Calculated properties

1. (100) SrHN surface in I4mm, 9.4 Å thick film: HSE12 computed VBM–CBM gap 1.40 eV
2. (110) RuRh₂Pd surface in P4/mmm, 5.7 Å thick film: mTASK computed VBM–CBM gap 0.00 eV
3. LaNi₂Zn₅, (010)-oriented film, ≈7-Å-thick layer with the outermost Zn substituted by Mg, indices in the ordered crystal's lattice basis: optB88-vdW computed VBM–CBM gap 0.00 eV
4. HfTi₂C₂N in P3m1: HSE03+SOC computed VBM–CBM gap 0.00 eV
5. MgZr2Au3, (101) film, about 12 Å thick ({301} on the underlying tetragonal axes), with Cu for the outermost Au: r²SCAN computed VBM–CBM gap 0.00 eV
6. (100) ZrCoGe surface in Pnma, 13.0 Å thick film: HSEsol computed VBM–CBM gap 0.00 eV
7. CaCdZn₂ in P2₁/m: SOGGA computed VBM–CBM gap 0.00 eV
8. Au₂Cu, (001)-oriented film, ~11 Å thick, outermost Au replaced by Zn: HSE06 computed VBM–CBM gap 0.00 eV
9. Cu₄Mg₂SiGeSe₇S in Pm: HSE06 computed VBM–CBM gap 1.62 eV
10. Ta3V in Fm-3m, (110) surface, 9.1 Å film: MVS computed VBM–CBM gap 0.00 eV
11. Ru₆Al₅P in Immm: PBEsol computed VBM–CBM gap 0.00 eV
12. (100) AgHg₂AlSe₄ surface in I4̄2m, 12.0 Å thick film: rMS-RPBEl computed VBM–CBM gap 1.20 eV